Calculated properties

YIrSi [Pnma]; DFT-r2SCAN; elastic stiffness constant C11 262 GPa; elastic stiffness constant C12 78.6 GPa; elastic stiffness constant C13 118 GPa; elastic stiffness constant C22 267 GPa; elastic stiffness constant C23 127 GPa; elastic stiffness constant C33 193 GPa